formula; symmetry; case; functional; remark; result
CuLaO3; R-3c, no. 167; Bi incorporated on the Cu sublattice, 1 out of 8; GGA-PBEsol; -; electronic DOS in a window of about ±0.4 eV centered on the Fermi energy 0.270 states/eV per atom
VCr5; Cmmm; (010) surface, 12.0 Å film; r2SCAN meta-GGA; -; specific surface energy 3.5 J m⁻²
chalcopyrite SnZnAs2; -; Ge incorporated on the As sublattice, 1 out of 16; HSE06 hybrid DFT; doubtful: it includes the strain energy of another functional's geometry; substitution energy 1.4 eV
UNa2TeO7; Ama2, no. 40; Pb incorporated on the Na sublattice (8-fold site), 1 out of 8; PET-OMat-S (machine-learned potential); -; substitution energy 1.0 eV
B2 NiMn; Pm-3m; Au substituting for Ni, 1 in 16; BLYP; doubtful: it includes the strain energy of another functional's geometry; substitution energy 0.6 eV
PtTlAsO6(11-20); P312, no. 149; 10.2-Å-thick slab; r2SCAN meta-GGA; -; electron affinity χ 6.7 eV
Zn3Ni4Mn2(100); C2/m, no. 12; 11.2-Å-thick slab; DFT-LDA; doubtful: it includes the strain energy of another functional's geometry; specific surface energy 2.8 J m⁻²
SrS3; P-42_1m, no. 113; -; GGA-PBEsol; -; "hole effective mass mh* harmonically averaged over directions 1.032 m0; arithmetic mean of the Voigt and Reuss shear moduli 30.28 GPa; polycrystalline Young's modulus (Hill) 74.71 GPa; elastic modulus C11 80.79 GPa; elastic modulus C12 45.03 GPa"
IrRu(001); Pmma, no. 51; 9.4-Å-thick slab; HSE06 hybrid DFT; -; electronic DOS in a window of about ±0.2 eV centered on the Fermi energy 1.129 states/eV per atom
NiCo3O8; R-3m, no. 166; 2D sheet, 1-layer; r2SCAN meta-GGA; doubtful: the cells may be in different spin or electronic states, so their differences needn't come from the stated change; largest local magnetic moment (spin contribution) 0.933 μ_B
alpha′-InAg3(111); -; 7.2-Å-thick slab; HSE06 hybrid DFT; doubtful; work function φ 4.4 eV
W4V4Hf; Imm2, no. 44; -; r2SCAN meta-GGA; -; V/N 15 Å³/atom
InSbS; C2/m, no. 12; 2D sheet, 1-layer; optB86b-vdW; -; calculated minimum direct energy gap 1.798 eV
In2Rb2Se3S; Pm, no. 6; -; HSE06 hybrid DFT; -; "mean separation ⟨d⟩ between sulfur and its 3 closest neighbors 2.709 Å; mean separation ⟨d⟩ between selenium and its 3 closest neighbors 2.781 Å"
TiHf2GeO8; P2/m, no. 10; -; DD-RSH-CAM; -; "calculated max. energy gap near EF 5.134 eV; calculated gap between the highest occupied and lowest unoccupied levels 5.134 eV"
RuNa2F6; P-31m, no. 162; Mg incorporated on the Na sublattice, 1 out of 6; r2SCAN meta-GGA; -; "electronic DOS in a window of about ±0.4 eV centered on the Fermi energy 0.240 states/eV per atom; spin polarisation in the vicinity of the Fermi level -99.98 %; total magnetization of the cell 5 μ_B; largest local magnetic moment (spin contribution) 1.118 μ_B"